Simulation summary

| crystal | space group | system | method | temperature of its mean structure's first change of symmetry in dynamics under a universal potential [K] |
|---|---|---|---|---|
| Heusler Ni$_2$NbGa | #225 | temperature: 1600 | PET-MAD, by heating in classical dynamics | 150 |